Computed values

Within PBE+D3(BJ), MgO (space group Fm-3m) (-0.8% uniaxial strain along [111]) is found to have an ε_∞ (isotropic average) of 3.147, a n_∞ (orientational average) of 1.774 and a birefringence Δn (n_e − n_o) of -0.003. In the lab, unstrained MgO (Fm-3m) shows an electronic permittivity of 2.95 (table mostly at 300 K). In the lab, unstrained MgO (periclase, Fm-3m) shows a refractive index of 1.74 (visible light).